Formula, Space group, Case, Method, Result
C4H6O2, P21/c, at 6 GPa, HSE06+D3, calculated smallest direct gap 6.598 eV; hole mass (harmonic mean over directions) 3.014 m_e
Pb2Cd2SSe3, Cm, at 4.5 GPa, GLLB-SC, calculated smallest direct gap 1.326 eV